hexagonal Ti₆MoBi₂ (space group P6̄2m) by r2SCAN meta-GGA -> E_f -0.09 eV atom⁻¹
Ca2RhIr3Ga4 (space group P-4m2) by r2SCAN meta-GGA -> E_f -0.69 eV atom⁻¹
SrFe3Cr9O19 (space group P63/mmc) by r2SCAN+U -> E_f -2.30 eV atom⁻¹
trigonal W₃Te₂Se₄ (space group P3m1) by r2SCAN+rVV10 -> E_f -0.40 eV atom⁻¹
tetragonal Ca₂Zn₅Si₃ (space group P4mm) by r2SCAN meta-GGA -> E_f -0.36 eV atom⁻¹
rhombohedral Fr₆SnCl₈ (space group R3̄) by r2SCAN+rVV10 -> E_f -2.03 eV atom⁻¹
tetragonal Sc₂AuZn (space group P4/mmm) by r2SCAN meta-GGA -> E_f -0.65 eV atom⁻¹
orthorhombic DyOsB₂ (space group Pnma) by r2SCAN meta-GGA -> E_f -0.65 eV atom⁻¹
tetragonal LaVSi (space group P4/nmm) by r2SCAN meta-GGA -> E_f -0.50 eV atom⁻¹
monoclinic Li₄CdSn₂S₇ (space group Cc) by r2SCAN meta-GGA -> E_f -1.03 eV atom⁻¹
rhombohedral Ca₃PuBr₈ (space group R3̄m) by r2SCAN+rVV10 -> E_f -2.15 eV atom⁻¹
rhombohedral Na₄RhPu₃S₈ (space group R3̄m) by r2SCAN meta-GGA -> E_f -1.62 eV atom⁻¹
cubic ordered Cs₀.₂₅Rb₀.₇₅I (space group Pm3̄m) by r2SCAN+rVV10 -> E_f -1.72 eV atom⁻¹
orthorhombic Cs₂Li₂RhO₄ (space group Immm) by r2SCAN meta-GGA -> E_f -1.44 eV atom⁻¹
CuTa2O6 (space group Imm2) by r2SCAN meta-GGA -> E_f -2.51 eV atom⁻¹
trigonal Cs₂PdPoO₆ (space group P3̄m1) by r2SCAN meta-GGA -> E_f -1.03 eV atom⁻¹
monoclinic BiSc₆Te₅ (space group C2/m) by r2SCAN+rVV10 -> E_f -1.22 eV atom⁻¹
monoclinic Cs₂RbPaSe₄ (space group P2/m) by r2SCAN+rVV10 -> E_f -1.56 eV atom⁻¹
tetragonal In₈Bi (space group I4/mmm) by r2SCAN meta-GGA -> E_f 0.04 eV atom⁻¹
rhombohedral K₂Ni(CO₃)₂ (space group R3̄m) by r2SCAN+U -> E_f -1.75 eV atom⁻¹
cubic Ba₂ScAsO₆ (space group Fm3̄m) by r2SCAN meta-GGA -> E_f -2.82 eV atom⁻¹
monoclinic Co₁₉Si₈B₄ (space group C2) by r2SCAN meta-GGA -> E_f -0.33 eV atom⁻¹
hexagonal SrPtAl₉ (space group P6₃/mmc) by r2SCAN meta-GGA -> E_f -0.38 eV atom⁻¹
orthorhombic LiAgS (space group Fddd) by r2SCAN meta-GGA -> E_f -0.82 eV atom⁻¹